Calculated properties

Task: estimate the DFT (r2SCAN) result for a single molybdenum impurity atom in Nb4GaC2 (space group Cmcm).
Answer: heat of solution of Mo on Nb's site 0.26 eV, heat of solution of Mo on Nb's site at saturation 0.35 eV and change of volume by one atom of Mo on Nb's site -2.4 Å³